wurtzite GaN (0001) slab model (space group P63mc, 7 cation layers, no substrate), 2×2 supercell, 3 × (OH⁻ on the +P face, H⁺ on the −P face), 1 Al_Ga per 35 Å² cell in the outermost −P cation layer / LDA on r2SCAN+rVV10 geometries (remark: not checked against measurements; sensitive to the arrangement of H) / change on doping in the vacuum-level step (polarization's positive face minus polarization's negative face): 0.10 eV
the reaction MoF6* → MoF5* + F* on Mo(321) precovered with 5.4 CH3 per nm², 1.11 nm² cell / harmonic transition-state theory on r2SCAN+rVV10//rev-vdW-DF2 (remark: the same calculation in rev-vdW-DF2 missed its lab check on clean surfaces' barriers; may be too fast, as any rise to the separated fragments isn't counted; further bonds break past the saddle) / log10 of the reaction probability per collision from the gas (300 °C, if the layer doesn't block it): 0.0
SiO$_2$ (amorphous, surface OH: 4.1 nm⁻²), band of the bend of OH bonded to Si (mixed with the rock of CH3 bonded to C; rock of CH2 bonded to C and N; the higher in wavenumber of 2 such; 2 modes per cell) at the reacting site after the step O-H* + SiMe3(NEt2) → O-SiMe2(NEt2)* + CH4, supercell cross-section 1.5 nm² / rev-vdW-DF2 (remark: such values missed their lab check in r2SCAN+rVV10; one small patch, and a learned potential made the glass; the product may have lower forms) / harmonic wavenumber (intensity-weighted mean): 1203 cm-1
As vacancy with added NH near the interface of Al2O3 on As-terminated In0.5Ga0.5As(001), interface 1 (Al$_2$O$_3$ on the upper As-terminated In$_{0.5}$Ga$_{0.5}$As(001) face), 1.1 Å into the In$_{0.5}$Ga$_{0.5}$As / HISS (remark: one site in one model; a metastable level in HSE06; includes a wider rearrangement of the stack; the same calculation in HSE06 missed its lab check) / transition level above valence band of In0.5Ga0.5As (0/-1): 0.61 eV
ZnSnO$_3$ (amorphous), reaction Zn-O + H2O → Zn-OH + H-O of one molecule with one Zn-O bond, single bond site chosen for a low-lying transition state (Zn–O, 2 Å), Zn attacked with 4 O bonded, O leaving with 2 Zn and 1 Sn bonded at 97° and 125° to the bond, in the final (product) state / r2SCAN+rVV10 (remark: a learned potential made the glass; other bonds change too) / Bader charge of the attacked Zn: 1.31 e / Bader charge of the leaving O: -1.33 e / Bader charge of the molecule's O: -1.31 e / Bader charge of the transferred H: 0.65 e
Ni/Si-terminated NiSi(010) with one Si atom 1.6 Å below the surface replaced by Mg, indices refer to a cell with b < a < c / rev-vdW-DF2 (remark: this method missed its lab check on pure metals) / substitution energy (Mg taken from solid Mg, Si returned to solid Si): 0.80 eV / segregation energy (from the like site 5.0 Å deep, negative if this site is favored): 0.05 eV
beryllium-doped Hf$_{0.5}$Zr$_{0.5}$O$_2$ in the polar Pca2_1 phase, Be on 3.12% of cation sites with compensating V_O on 1.56% of O sites, biaxially strained (0%) (001) film, single Zr$_{16}$Hf$_{15}$BeO$_{63}$ SQS, coherent polarization reversal through the tetragonal structure / r2SCAN+rVV10 (remark: this method missed its lab check; the tetragonal structure is distorted; real films switch at far lower fields) / intrinsic coercive field from the path's steepest slope (forward): 12.2 MV/cm / intrinsic coercive field from the path's steepest slope (backward): 9.5 MV/cm
slab model of the antipolar orthorhombic Pbca ZrO$_2$ (001) surface (free-standing, 6 cation layers), Miller indices referred to a 10.1 × 5.3 × 5.1 Å cell, clean surfaces, 1 Sr substituting for Zr and 1 O vacancy per 53 Å² cell, dopants in the central layers / r2SCAN on r2SCAN+rVV10 geometries (remark: not checked against measurements; the doped film is only metastable; includes a rearrangement of a face) / solution energy (taking up rock-salt SrO and giving off monoclinic ZrO2): 0.804 eV per Sr / magnitude of the change on doping in the vacuum-level step: 0.30 eV
fluorinated α-Al$_2$O$_3$(1$\bar{1}$02) slab with 8.2 terminal plus 8.2 bridging F/nm², Cl atom (in Cl3Hf; bonded to Hf; one of 3 alike) of reacted HfCl4 (split into Cl3Hf (on F) and Cl (on Al)), adsorbed at a surface density of 0.82 × 10¹⁴ per cm² / r2SCAN ΔSCF on r2SCAN+rVV10 geometries (remark: not checked against measurements; the surface is metastable, as it has a lower form; other products may be lower) / core-level Cl 2p3/2 binding-energy shift (relative to Cl bonded to Hf in gaseous HfCl4): 1.35 eV / initial-state part of the Cl 2p3/2 shift (relative to Cl bonded to Hf in gaseous HfCl4): 2.04 eV / final-state (screening) part of the Cl 2p3/2 shift (relative to Cl bonded to Hf in gaseous HfCl4): -0.69 eV
Ga-Zn-O in the amorphous phase (Ga:Zn at. ratio 1:5), O atom (bonded to 5 Zn; 3.92 Å from the defect) at interstitial H (charge -1; as H on metal; nearest metals Zn at 1.8 Å, Zn at 1.8 Å, Zn at 2.6 Å, Zn at 2.8 Å and Zn at 2.8 Å) / LAK on r2SCAN geometries (remark: such values missed their lab check; a learned potential made the glass; usually not the lowest form at this charge) / quadrupole coupling C_Q of ¹⁷O: 2.51 MHz
bare TiN (100) substrate, O atom (in CO; bonded to C) of the adsorbed product of the step CoCp(CO)2 → Co(C5H5)(CO)* + CO*, adsorbed at a surface density of 0.86 × 10¹⁴ per cm² / r2SCAN ΔSCF on r2SCAN+rVV10 geometries (remark: not checked against measurements; the product may have lower forms) / core-level O 1s binding-energy shift (relative to O bonded to C in gaseous CoCp(CO)2, after adding the adsorbate-free surface's work function): -3.21 eV / initial-state part of the O 1s shift (relative to O bonded to C in gaseous CoCp(CO)2, after adding the adsorbate-free surface's work function): -0.11 eV / final-state (screening) part of the O 1s shift (relative to O bonded to C in gaseous CoCp(CO)2, after adding the adsorbate-free surface's work function): -3.10 eV
monoclinic ZrO2 (space group P21/c), Sc on Zr's site next to a vacancy of O, charge +2, spin 1/2, on the O site with 3 Zr at a mean 2.09 Å, about C1 symmetry, nucleus: Zr with 6 O at 2.03 to 2.26 Å, 3.61 Å from the atom with the most spin / hybrid DFT (HSE06) / net spin on the atom (in its Voronoi cell): -0.001 electrons / net d spin on the atom (in its PAW sphere): -0.001 electrons
homogeneous gas-phase protolytic reaction between AlF$_3$ and HBr producing AlBrF$_2$ and HF / transition-state theory with Eckart tunneling on CCSD(T)//ωB97X-D3(BJ) (remark: the same calculation in ωB97M-V missed its lab check on rates; overstated, as the saddle lies below the reactants; its basis overbinds saddles with such heavy atoms, so the barrier is probably too low) / log10 of the rate constant in cm³ molecule⁻¹ s⁻¹ (100 °C, high-pressure limit): -12.8 / log10 of the rate constant in cm³ molecule⁻¹ s⁻¹ (200 °C, high-pressure limit): -12.1 / log10 of the rate constant in cm³ molecule⁻¹ s⁻¹ (300 °C, high-pressure limit): -11.9 / log10 of the rate constant in cm³ molecule⁻¹ s⁻¹ (400 °C, high-pressure limit): -11.9
indium in place of an tungsten atom in amorphous W$_4$N, avg. over sites / DFT (r2SCAN) (remark: not checked against measurements; a learned potential made the glass) / substitution energy (against bulk In and bulk W): 1.30 eV
Br-covered Ge(111) with one adatom bound to each topmost Ge, etch step (*Ge)2GeBr2 → the surface without it + GeBr2(g) (GeBr2 leaving; once the site has reacted with 1 HBr), supercell cross-section 1.25 nm² / r2SCAN+rVV10 (remark: includes the relief of any strain from the step before; includes the strain of a crowded layer; its k-points omit Γ, so the gap may be too wide) / highest occupied level of the slab (after the step, with any gaseous product gone, relative to vacuum): -5.93 eV / lowest unoccupied level of the slab (after the step, with any gaseous product gone, relative to vacuum): -5.59 eV
MoP (space group No. 187), bound Cl–vacancy pair, with the vacancy on the Mo site,, Cl with 2 Mo and 6 P neighbors / PBEsol on rescaled r2SCAN geometries (remark: not checked against measurements) / binding energy of interstitial Cl to the vacancy (positive if they attract, without zero-point energy): 3.71 eV / binding energy of interstitial Cl to the vacancy (positive if they attract, with zero-point energy from r2SCAN): 3.73 eV
gaseous TiF2(OH)2, name: difluorodihydroxotitanium / binary-encounter-Bethe (BEB) theory on G0W0 levels//ωB97X-D3(BJ) (remark: not checked against measurements) / electron-impact ionization rate coefficient (Maxwellian electrons, kT = 2 eV): 5.9e-17 m³/s / electron-impact ionization rate coefficient (Maxwellian electrons, kT = 3 eV): 7.8e-16 m³/s / electron-impact ionization rate coefficient (Maxwellian electrons, kT = 5 eV): 7.2e-15 m³/s / electron-impact ionization rate coefficient (Maxwellian electrons, kT = 10 eV): 4.8e-14 m³/s
fluorinated monoclinic HfO2(-111), with 18.3 F per nm², O atom (bonded to C, and to Hf of the surface) of intact adsorbed acetone, coverage 0.76 per nm² / PBEsol ΔSCF on r2SCAN+rVV10 geometries (remark: not checked against measurements; the surface is metastable, as it has a lower form; a bond of the surface opens) / core-level O 1s binding-energy shift (relative to O bonded to C in gaseous acetone): 1.51 eV
Mo_ad on the Si-terminated (101) surface of MoSi$_2$ (C11b), unreconstructed, termination with the lowest surface energy / r2SCAN + transition-state theory with r2SCAN vibrations (remark: this method missed its lab check on pure metals' adatoms; this ideal face wouldn't be stable in equilibrium) / log10 of the defect's own diffusion coefficient in cm²/s at 300 °C (along [010]): -10.6
free-standing slab model of the anatase (I41/amd) TiO$_2$ (101) surface containing 6 cation layers, unpassivated slab, 2×1 in-plane supercell, 1 Y in place of Ti and 1 H interstitial per 39 Å², dopants in the outermost cation plane / one-shot HSE06 on r2SCAN+rVV10 orbitals and geometries (remark: not checked against measurements; one-shot gaps come out too wide in this compound; the k-mesh can miss a band edge) / electron affinity (face near the dopants): 2.75 eV / electron affinity (far face): 4.25 eV / calculated band gap (counting any surface states): 4.12 eV
gaseous SbCl2(OSiMe3)⁻, doublet, anion of: dichloro(trimethylsiloxo)antimony / ωB97X-D3(BJ) / zero-point energy: 3.190 eV
bimolecular gas-phase exchange WH(O)F$_3$ + BH$_3$ → WH$_2$(O)F$_2$ + BH$_2$F / CCSD(T)//ωB97X-D3(BJ) (remark: not checked against measurements; its basis overbinds saddles with such heavy atoms, so the barrier is probably too low) / transition-state enthalpy at 298 K (relative to the separated reactants, singlet path, step 2 of 2): -51.4 kJ/mol
Zn-substituted wurtzite BeO (4.17% cation-site substitution), 0 GPa, one Be$_{46}$Zn$_2$O$_{48}$ quasirandom supercell, spatially uniform +P to −P switching through P6_3/mmc / DFT (LDA) / spontaneous polarization (half the charge switched along c): 124.5 μC/cm²
β-Si$_3$N$_4$(0001) functionalized with NH$_2$ at 6.0/nm² and NH at 6.0/nm², band of the symmetric N-H stretch of hydrogen-bonded NH2 bonded to Hf and Si (one mode per cell) at the reacting site after the step N-H* + HfI4 → N-HfI3* + HI, supercell cross-section 1.5 nm² / rev-vdW-DF2 (remark: the product may have lower forms) / mean length of the stretching bonds: 1.028 Å